Computed values

Crystal; System; Theory; Remark; Hf 4f7/2 BE (vs. E_vac of the adsorbate-free surface, one-point calibration to experiment) [eV]
bare, unpassivated (-111) surface of the monoclinic polymorph of HfO2; "surface Hf atom (bonded to 6 O, and to Cl of the adsorbate; 1.4 Å below the adsorbate-free surface's top heavy atom; Hf-O 2.07 to 2.13 Å, Hf-adsorbate Cl 2.93 Å; one of 2 alike) beside the adsorbed product of the step SiCl3* → SiCl2* + Cl* (earlier: Si2Cl6 dissociates at its bond to SiCl3; SiCl3 = trichlorosilyl), areal coverage of 0.76 per square nanometer"; r²SCAN ΔSCF on r²SCAN+rVV10 geometries; "its lab check passed, but had no case like this; its calibration, in a metal, may not carry over; the product may have lower forms; less sure for a transition metal in a compound"; 21.66